Computed values

- a single Ru adatom on bare Ge(100), with buckled dimers (p(2×2)), including any reaction with the surface: PBEsol (remark: the same calculation in r2SCAN+rVV10 missed its lab check; an atom lies within the surface; it reacts with the surface, and a lower structure may well be missing) binding energy relative to the free atom (positive = bound) 7.75 eV